Calculations on NiTiCl6 (R3) with MACE-MPA-0+D3(BJ) (machine-learned potential) yield a ΔEf of -1.4 eV/atom. With PET-OMat-S (machine-learned potential), we obtain for ordered Ga0.75Al0.25As (Cm, no. 8) a ΔEf of -0.4 eV/atom. Calculations on LaNi2Ge2 (I4/mmm, no. 139) with AM05 yield a ΔEf of -0.7 eV/atom. With r²SCAN+D4, we obtain for In2AlGaS2Se2 (Pm) (remark: doubtful: it includes the strain energy of another functional's geometry) a ΔEf of -0.8 eV/atom. Calculations on Bi4Sb4S6Te5Se (Pm, no. 6) with MACE-MPA-0+D3(BJ) (machine-learned potential) yield a ΔEf of -0.3 eV/atom. With PET-OMat-S (machine-learned potential), we obtain for As4P3I3 (Cm) (remark: doubtful: it includes the strain energy of another functional's geometry) a ΔEf of 0.2 eV/atom. Calculations on BaCr2As2 (I4/mmm, no. 139) with GGA-PBEsol (remark: not the ground state) yield a ΔEf of -0.4 eV/atom. Calculations on Ba2SnPbS4 (P21, no. 4) with LDA yield a ΔEf of -1.5 eV/atom.